Calculated properties

compound, theory, remark, unrelaxed work of separation [J/m²], spacing [Å], work function of the contact [eV], change of vacuum level on adding the sheet [eV]
Sc(101̄0)/1L-antimonene, r2SCAN+rVV10, the sheet didn't stay whole, 5.776, 0.689, 3.661, 0.982